Simulation summary

dissociation of an isolated SnF₃ molecule into SnF₂ and F⁻ upon capture of a free electron by r2SCAN-D4//ωB97X-D3(BJ) (remark: not checked against measurements) => thermodynamic threshold energy at 0 K -0.50 eV